First-principles data

Crystal, Space group, System, Theory, Remark, Smallest-magnitude principal component of A(²⁷Al) [MHz], Principal ²⁷Al hyperfine coupling of second-largest magnitude [MHz], Aluminum-27 A-tensor principal value with the largest magnitude [MHz]
wurtzite AlN, P63mc, "Ge on Al's site next to Ge on Al's site, charge +1, spin 1/2, about Cs symmetry, nucleus: Al with 4 N at 1.88 to 1.90 Å, 6.23 Å from the atom with the most spin, mean of 2 alike", HSE06, "this charge is never the stable one; rough, as it's sensitive to the k-mesh; the isotropic part lacks core polarization", 12.7, 12.9, 13.5